Calculated properties

We ran r2SCAN+rVV10 on ferroelectric orthorhombic (Pca2_1) Hf0.5Zr0.5O2(001) sandwiched between short-circuited Si-terminated CoSi2(001) electrodes (thickness 4 cation planes, ordered alloy, CoSi2 (fluorite structure) strained to the film, abrupt single-domain model, P relative to cubic fluorite) (remark: not checked against measurements; the electrode is strained by up to 5.1%; rough, as the film has no bulk-like middle) and found that its out-of-plane polarization in the film's middle as a share of the bulk's is 99 %. When a (001)-oriented polar orthorhombic Hf0.5Zr0.5O2 film (space group Pca2_1) between two short-circuited TiN(110) electrodes (film thickness 8 cation planes, ordered cation arrangement, misfit strain taken up by rock-salt TiN, sharp interfaces, no domain walls, P measured from cubic fluorite) is calculated with r2SCAN+rVV10 (remark: not checked against measurements), the out-of-plane polarization in the film's middle as a share of the bulk's is 73 %. We ran r2SCAN+rVV10 on a short-circuited capacitor of tetragonal P4mm BaTiO3(001) with TiN(001) electrodes (16 cation planes thick, ending in TiO2 below and BaO above, rock-salt TiN strained to fit the film, abrupt single-domain model, polarized toward the top interface) (remark: not checked against measurements; the electrode is strained by up to 6.1%; carriers spilled into the film in r2SCAN+rVV10, so barriers and fields reflect a pinned band edge, not the interface) and found that its out-of-plane polarization in the film's middle as a share of the bulk's is 85 %. When a wurtzite-type ZnO(0001) capacitor with Si-terminated NiSi2(111) electrodes at zero bias (8-cation-layer film, CaF2-type NiSi2 strained to the film lattice, abrupt monodomain model) is calculated with r2SCAN+rVV10 (remark: not checked against measurements; carriers spilled into the film in r2SCAN+rVV10, so barriers and fields reflect a pinned band edge, not the interface), the out-of-plane polarization in the film's middle as a share of the bulk's is 102 %. We ran r2SCAN+rVV10 on a ferroelectric o-phase (Pca21) Hf0.5Zr0.5O2 (001) layer between two grounded Mo (110) contacts (monodomain layer 8 cation planes thick, ordered cation sublattice, abrupt junctions, bcc Mo strained to be commensurate with the layer, P measured from cubic fluorite, H-rich upper interface (1/2 extra per outermost cation), polarized toward it) (remark: not checked against measurements) and found that its out-of-plane polarization in the film's middle as a share of the bulk's is 104 %. We ran r2SCAN+rVV10 on a ferroelectric o-phase (Pca21) Hf0.5Zr0.5O2 (001) layer between two grounded W (110) contacts (8 cation layers, chemically ordered alloy, body-centered cubic W strained into lattice match with the film, sharp-interface monodomain model, P relative to Fm-3m fluorite, top-interface O excess of 1/6 per terminating cation, polarized from top to bottom) (remark: not checked against measurements) and found that its out-of-plane polarization in the film's middle as a share of the bulk's is 108 %. We ran r2SCAN+rVV10 on a wurtzite-type AlN(0001) capacitor with O-terminated RuO2(101) electrodes at zero bias (single-domain slab with 8 cation planes, rutile-structured RuO2 strained to match it) (remark: not checked against measurements; an electrode reconstructed; an interface reacted) and found that its out-of-plane polarization in the film's middle as a share of the bulk's is 97 %. We ran r2SCAN+rVV10 on a shorted capacitor of wurtzite Al0.67Sc0.33N (0001) between C-ended TaC(111) electrodes (8 cation planes thick, ordered alloy with zigzag chains of the rarer cation, rock-salt TaC strained to fit the film, abrupt single-domain model) (remark: not checked against measurements) and found that its out-of-plane polarization in the film's middle as a share of the bulk's is 102 %.